We ran r2SCAN on YZrRh2 (space group P4/mmm) and found that its wavelength (dip in reflectance) is 440 nm and its reflectance (dip in reflectance) is 37 %.
We ran HSE06 on AgGaAt4 (space group I-4) and found that its calculated least direct gap is 2.27 eV, its calculated band gap with spin-orbit coupling is 1.32 eV and its calculated least direct gap with spin-orbit coupling is 1.32 eV.
We ran r2SCAN on BaSrPt2Sn4 (space group Amm2) and found that its unscreened plasma energy of free electrons is 4.23 eV, its least unscreened plasma energy over polarisations is 3.53 eV, its lowest plasmon is 12.09 eV, its sunlight absorbed by an opaque piece is 49 %, its daylight through a 10 nm film is 33 % and its width of hyperbolic range is 0.00 eV.
When MgAg14Au (space group Amm2) is calculated with r2SCAN, the states at the Fermi level per eV per atom of its element (Ag 4d) is 0.037 and the states at the Fermi level per eV per atom of its element (Au 5d) is 0.065.
We ran r2SCAN+rVV10 on C8H12FeKN8 (space group C2/c) and found that its mean Bader charge (K) is 0.89 e, its mean Bader charge (Fe) is 1.22 e, its mean Bader charge (C) is 0.69 e, its mean Bader charge (N) is -1.38 e and its mean Bader charge (H) is 0.28 e.
We ran r2SCAN on BaIrIn (space group P21/c) and found that its states at Fermi level with spin-orbit coupling is 0.47 per eV per atom.
When RhRuF6 (space group P312) is calculated with r2SCAN shifted to the HSE06 gap, the refractive index at long wavelengths is 2.19, the electronic permittivity is 4.79, the refractive index at 589 nm is 2.47, the birefringence at long wavelengths is 0.152, the birefringence at 589 nm is 0.289 and the onset of direct absorption at 1 per μm is 2.54 eV.
When Rb3PuF6 (space group C2) is calculated with r2SCAN+U, the formation energy is -3.41 eV/atom.
We ran HSE06 on Ca2ZrRuO6 (space group P21/c) and found that its calculated band gap is 1.38 eV.
We ran r2SCAN on FeCuAl2 (space group Fm-3m) and found that its states at the Fermi level per eV per atom of its element (Fe 3d) is 0.60, its states at the Fermi level per eV per atom of its element (Cu 3d) is 0.063 and its states at the Fermi level per eV per atom of its element (Al 3p) is 0.17.
When Hg4CdAs2I4 (space group P21) is calculated with r2SCAN+rVV10, the gap slope with pressure is 120 meV/GPa, the calculated gap slope with log volume is -3.24 eV, the calculated least direct gap slope with log volume is -3.24 eV and the hydrostatic bulk modulus is 27.1 GPa.
When MgAs4 (space group P41212) is calculated with r2SCAN, the field gradient Vzz (Mg) is 1.89 ×10²¹ V/m², the field gradient's asymmetry (Mg) is 0.13, the quadrupole coupling size (Mg) is 9.10 MHz and the highest NQR line (Mg) is 2.72 MHz.